First-principles data

According to r2SCAN+rVV10, the (100) surface of SnSbSe in C2/m has an ionization energy of 4.9 eV.

According to r²SCAN, the (11-20) surface of CuSiAsS in R3m has an ionization energy of 5.0 eV.